{"compound": "Cd4O3Te", "space_group": "P-43m", "method": "HSE06 with spin-orbit coupling", "k-space distance between the Weyl points nearest E_F (HSE06) [Å⁻¹]": 0.00, "log₁₀(n_e/cm⁻³) at 300 K from HSE06": 18.9}
{"compound": "ordered Hf0.5Zr0.5Se", "space_group": "Pmmn", "method": "HSE06 with spin-orbit coupling", "k-space distance between the Weyl points nearest E_F (HSE06) [Å⁻¹]": 0.00, "log₁₀(n_e/cm⁻³) at 300 K from HSE06": 19.2}
{"compound": "Sb2Te2S", "space_group": "R-3m", "method": "HSE06 with spin-orbit coupling", "k-space distance between the Weyl points nearest E_F (HSE06) [Å⁻¹]": 0.00, "log₁₀(n_e/cm⁻³) at 300 K from HSE06": 16.9}